A Sb-on-P substitution (Sb_P) in SrCo2P2 (I4/mmm, no. 139) (25% Sb-doped) was studied in DFT (PBE), where its density of states within about 0.4 eV of the Fermi level equals 0.715 states/eV per atom, its spin polarisation near the Fermi level equals 15.74 %, its net spin moment of the cell equals 1.727 μB and its largest spin moment on one atom equals 0.415 μB.
zinc-blende CdTe (F-43m, no. 216) was studied in revPBE+D3(BJ), where its bulk modulus equals 44 GPa. Experimentally, it has a bulk modulus of 42.1 GPa.
Within PBE+D3(BJ), a sheet of SnC is found to have a mean in-plane Young's modulus of the sheet of 99.75 N/m.
Within DFT (PBEsol), a (001) slab of Cu2Al3 (Immm, no. 71) (film thickness 20.8 Å) is found to have a density of states within about 0.2 eV of the Fermi level of 0.309 states/eV per atom.
ordered Sn0.5Si0.25Ge0.25O2 (Immm, no. 71) was studied in DFT (PBE), where its mean electron effective mass equals 0.23 electron masses.
Within LAK, a (110) slab of cubic BAs (F-43m, no. 216) (film thickness 16.9 Å) is found to have a calculated band gap of 0.72 eV. Measurements on BAs (cubic, F-43m) find a band gap of 2.1 eV (single crystal, (110) face, approximate, interior of cleaved surface, p-type, possible tip-induced band bending, scanning tunnelling spectroscopy).
Within optB88-vdW, a two-dimensional crystal of ZrSnS4 (P2/m, no. 10) (layer count 1) is found to have an electron affinity of 6.51 eV.
Within DFT (PBE), a S-on-N substitution (S_N) in SrMg2N2 (P-3m1, no. 164) (1 out of 12) is found to have a lattice constant a of 3.673 Å, a lattice constant c of 6.543 Å, a mean distance from the doped site to its 4 nearest neighbours of 2.510 Å and a change in volume per atom of 4.199 %.
Within DFT (PBE), the (001) surface of B33 ZrNi (Cmcm) (6.1 Å film) is found to have a density of states within about 0.2 eV of the Fermi level of 1.113 states/eV per atom.
Pb3SSeTe (P3m1, no. 156) was studied in HSE06@PBE, where its calculated smallest direct gap equals 0.744 eV.
Within DFT (PBE), a neutral missing Se atom (v_Se) in ordered ZnS0.5Se0.5 (R3m, no. 160) (supercell size: 28 atoms, reference: pure elements) (remark: doubtful: it includes the strain energy of another functional's geometry) is found to have a formation energy of 2.79 eV.
A two-dimensional crystal of Hf3S3Te2Se (P31m, no. 157) (2 monolayers) was studied in r2SCAN meta-GGA, where its electron affinity equals 4.80 eV.
ZrWMo2Se2Te6 (Pm, no. 6) was studied in DFT (PBEsol) (remark: doubtful: it includes the strain energy of another functional's geometry), where its energy of mixing from WMoSeTe3 and ZrMoSeTe3 in the Pm structure equals 25.08 meV/atom.
An In-on-Te substitution (In_Te) in vacancy-ordered double perovskite Cs2TeCl6 (1 out of 4) was studied in r2SCAN+D4, where its substitution energy equals -1.56 eV.
Within DFT (PBEsol), a Nb-on-W substitution (Nb_W) in tetragonal Sr2NiWO6 (1 out of 4) is found to have a lattice constant a of 5.511 Å, a lattice constant c of 7.886 Å, a mean distance from the doped site to its 6 nearest neighbours of 1.974 Å and a change in volume per atom of -0.548 %.
A neutral Fe vacancy in CoFe (Pm-3m) (32-atom cell) was studied in DFT (PBEsol), where its net spin moment of the cell equals 67.72 μB and its largest spin moment on one atom equals 2.720 μB.
Within PBEsol+D3(BJ), a (110) slab of zinc-blende GaP (film thickness 17.3 Å) is found to have a surface energy of 1.16 J/m². Measurements on the (110) surface of GaP (F-43m) find a surface energy of 1.5 J/m² (single crystal, (110) face, indentation bend fracture).
Within PBE+D3(BJ), a sheet of InGaS2 (P-3m1) (1 layer) is found to have a mean distance to the nearest neighbour of 2.444 Å, a height between the outermost atoms of 4.950 Å and a lattice constant a of 3.721 Å.
MgSnO2 (P2_1/m, no. 11) was studied in SevenNet-l3i5 (machine-learned potential) (remark: doubtful: it relaxed to a cell whose proportions differ from the given one's by over 8%), where its volume equals 18.5 Å³ per atom.
VTaC2 (R-3m, no. 166) was studied in DFT (PBE), where its density of states within about 0.2 eV of the Fermi level equals 0.423 states/eV per atom and its mean Fermi velocity equals 4.767 10⁵ m/s.
Within DFT-LDA, a (11-20) slab of ordered In0.5Al0.5P0.5As0.5 (R3m, no. 160) (film thickness 8.1 Å) is found to have a calculated smallest direct gap of 1.525 eV.
A thin film exposing the (10-10) face of Zn (roughly 11 Å in thickness, outermost Zn sites occupied by Mg) was studied in DFT (PBEsol), where its mean distance to the nearest neighbour equals 2.586 Å, its height between the outermost atoms equals 9.601 Å and its distance from a replaced site to the nearest atom of the rest of the film equals 2.829 Å.
rock-salt ZnO was studied in DFT (PBEsol), where its calculated band gap equals 0.90 eV. Experimentally, ZnO (P63mc) has a band gap of 3.37 eV (300 K).
A (111) slab of CaF2-type NiSi2 (film thickness 9.3 Å) was studied in DFT (PBEsol), where its surface energy equals 1.22 J/m².
Within BLYP, a Sr-on-Ba substitution (Sr_Ba) in Ba3N (P6_3/mcm, no. 193) (1 out of 18) is found to have a density of states within about 0.4 eV of the Fermi level of 0.662 states/eV per atom.
Within PW91, a (10-10) slab of L11 NiCu (film thickness 4.3 Å) is found to have a net magnetic moment of 0.22 μB per atom.
A B-on-Si substitution (B_Si) (next to 1 Ge and 3 Si) in ordered Si0.5Ge0.5 (P-1, no. 2) (1 out of 16) was studied in SevenNet-l3i5 (machine-learned potential), where its substitution energy equals 0.52 eV.
A neutral missing S atom (v_S) (site 3 of 3) in a sheet of ordered WSe0.25S1.75 (36-atom supercell) was studied in r2SCAN meta-GGA (remark: doubtful), where its ionization potential equals 5.84 eV.
The (110) surface of Fe2CoAu (Pmmm) (6.4 Å film) was studied in DFT (PBEsol), where its density of states within about 0.2 eV of the Fermi level equals 1.165 states/eV per atom, its spin polarisation near the Fermi level equals -71.07 % and its largest spin moment on one atom equals 2.771 μB.
Within DFT (PBE), ordered Ga0.5Sc0.5AlBN3 (Cm, no. 8) is found to have a density of 3.599 g/cm³, a mean distance to the nearest neighbour of 1.722 Å, a lattice constant a of 10.96 Å, a lattice constant b of 2.966 Å, a lattice constant c of 7.894 Å and a β of the conventional cell of 99.71 °.
ordered In0.5Ga0.1Al0.4P (Pm, no. 6) was studied in PBE+D3(BJ), where its hole mass (harmonic mean over directions) equals 0.267 m_e.
Within DFT (PBE), a (100) slab of Co2NiSi6 (Immm, no. 71) (film thickness 7.6 Å) is found to have a density of states within about 0.2 eV of the Fermi level of 0.543 states/eV per atom.